First-principles data

Q: What does PBE0-D3(BJ)//ωB97X-D3(BJ) give for the reactant complex (RC) for the ligand-exchange reaction MoF6 + SiH3N(CH3)2 → Mo(N(CH3)2)F5 + SiH3F in the gas phase (in the singlet electronic state) (remark: not checked against measurements)?
A: The enthalpy at 298 K relative to the separated reactants is -29.3 kJ/mol.

Q: What does PBE0-D3(BJ)//ωB97X-D3(BJ) give for the product complex of the gas-phase ligand exchange TiCpCl3 + BH3 → TiHCpCl2 + BH2Cl (in the singlet electronic state) (remark: not checked against measurements)?
A: The enthalpy at 298 K relative to the separated reactants is -78.8 kJ/mol.

Task: estimate the PBE0-D3(BJ)//ωB97X-D3(BJ) result for the product complex of the gas-phase reaction Hf(N(CH3)2)3Cp + C6H5OH → Hf(OC6H5)(N(CH3)2)2Cp + HN(CH3)2 (singlet; second reactant: a molecular model of a phenolic hydroxyl; surface modeled: an oxidised carbon mask, or a resist) (remark: not checked against measurements).
Answer: enthalpy at 298 K relative to the separated reactants -123.2 kJ/mol

Task: estimate the PW6B95-D3(BJ)//ωB97X-D3(BJ) result for a reaction intermediate along the gas-phase insertion pathway from RhCl3 and SiH2 to Rh(SiH2Cl)Cl2 (singlet, both breaking and forming bonds present) (remark: not checked against measurements; a ground state's spin is unsure).
Answer: enthalpy at 298 K relative to the separated reactants -408.4 kJ/mol

Task: estimate the r2SCAN-D4//ωB97X-D3(BJ) result for the post-reaction complex for the gas-phase ligand metathesis RuF5 + BH3 → RuHF4 + BH2F (S = 3/2) (remark: not checked against measurements).
Answer: enthalpy at 298 K relative to the separated reactants -223.9 kJ/mol

Task: estimate the r2SCAN-D4//ωB97X-D3(BJ) result for the reactant complex of the gas-phase oxidative addition WCp2 + SiH2Cl2 → WH(SiHCl2)Cp2 (S = 1) (remark: not checked against measurements; strong spin-orbit coupling is left out).
Answer: enthalpy at 298 K relative to the separated reactants -11.1 kJ/mol

Task: estimate the PW6B95-D3(BJ)//ωB97X-D3(BJ) result for the reactant complex of the gas-phase ligand exchange Rh(C2H4)2Cp + AlCl3 → Rh(C2H4)2Cl + AlCpCl2 (in the singlet electronic state) (remark: not checked against measurements).
Answer: enthalpy at 298 K relative to the separated reactants -119.9 kJ/mol

Q: What does ωB97M-V//ωB97X-D3(BJ) give for the reactant complex of the gas-phase abstraction MoHCp(CO)3 + OH → MoCp(CO)3 + H2O (S = 1/2) (remark: not checked against measurements)?
A: The enthalpy at 298 K relative to the separated reactants is -49.3 kJ/mol.

Task: estimate the r2SCAN-D4//ωB97X-D3(BJ) result for the reactant-complex minimum on the gas-phase potential energy surface for HfCl4 + Si(NH2)4 → Hf(NH2)Cl3 + SiCl(NH2)3 (singlet; second reactant: a molecular model of an amino group; surface modeled: silicon nitride) (remark: not checked against measurements).
Answer: enthalpy at 298 K relative to the separated reactants -148.3 kJ/mol

Task: estimate the PBE0-D3(BJ)//ωB97X-D3(BJ) result for a reaction intermediate along the gas-phase insertion pathway from AlH(CH3)2 and SiCl2 to Al(SiHCl2)(CH3)2 (on the singlet surface but off the reaction path, with the old bonds as well as the new) (remark: not checked against measurements).
Answer: enthalpy at 298 K relative to the separated reactants -138.6 kJ/mol

Task: estimate the ωB97M-V//ωB97X-D3(BJ) result for the prereaction complex for gas-phase formation of Co(CH2CHCH2)(SiH2Cl)Cl(CO)2 from Co(CH2CHCH2)(CO)2 and SiH2Cl2 by oxidative addition (OA) (in the singlet electronic state) (remark: not checked against measurements).
Answer: enthalpy at 298 K relative to the separated reactants -51.4 kJ/mol

Q: What does r2SCAN-D4//ωB97X-D3(BJ) give for the prereaction complex for the ligand exchange SnCl2(g) + Al(CH3)3(g) → Sn(CH3)Cl(g) + Al(CH3)2Cl(g) (in the singlet electronic state) (remark: not checked against measurements)?
A: The enthalpy at 298 K relative to the separated reactants is -24.9 kJ/mol.

Task: estimate the r2SCAN-D4//ωB97X-D3(BJ) result for the exit-channel complex of the gas-phase WCl5 + Si(NH2)4 → W(NH2)Cl4 + SiCl(NH2)3 reaction (doublet; second reactant: a molecular model of an amino group; surface modeled: silicon nitride) (remark: not checked against measurements; strong spin-orbit coupling is left out).
Answer: enthalpy at 298 K relative to the separated reactants -137.0 kJ/mol

Q: What does ωB97M-V//ωB97X-D3(BJ) give for a ligand-exchange intermediate for RuCl2(CO)3(g) + AlH3(g) → RuHCl(CO)3(g) + AlH2Cl(g) (singlet, both breaking and forming bonds present) (remark: not checked against measurements)?
A: The enthalpy at 298 K relative to the separated reactants is -252.0 kJ/mol.

Q: What does ωB97M-V//ωB97X-D3(BJ) give for the entrance-channel complex of the gas-phase MoOF4 + SiCl3 → MoOF3 + SiCl3F abstraction (S = 1/2) (remark: not checked against measurements)?
A: The enthalpy at 298 K relative to the separated reactants is -21.2 kJ/mol.

Task: estimate the PBE0-D3(BJ)//ωB97X-D3(BJ) result for the reactant complex of the gas-phase ligand exchange Cu(dmap)2 + BH3 → CuH(dmap) + BH2OCH(CH2N(CH3)2)(CH3) (doublet; dmap: 1-dimethylamino-2-propoxide) (remark: not checked against measurements).
Answer: enthalpy at 298 K relative to the separated reactants -158.6 kJ/mol